Si(111)-H surface (one H on each top Si atom) at an adsorbed HF coverage of 5.2 per nm², removal of one surface atom as SiF3(g), 1.15 nm² cell by r²SCAN+rVV10 (remark: not checked against measurements; a rebuilt layer, which a real surface needn't reach; an upper bound) => ΔE_removal at the most favorable site found, with any ligands drawn from the surface 3.45 eV